CCSD(T) with measured sublimation enthalpies and rev-vdW-DF2's formation energy of the solid predicts that the reaction Sc(Me-amd)Cp2(g) + 2 SiHCl3(g) → ScSi(s) + SiCl4(g) + 5/2 CpH(g) + 1/4 C2H2(g) + HCN(g) + 5/4 H2(g) + 1/2 N2(g) + 2 HCl(g) (Me-amd: N,N'-dimethylacetamidinate) has a change in enthalpy on reaction, ΔH, at 298 K of 6.72 eV.
ωB97M(2) with measured sublimation enthalpies gives the reaction 1/2 Co2(CO)8(g) + 2 O2(g) → Co(s) + 4 CO2(g) (remark: the same calculation in ωB97M-V missed its lab check) a change in enthalpy on reaction, ΔH, at 298 K of -7.41 eV.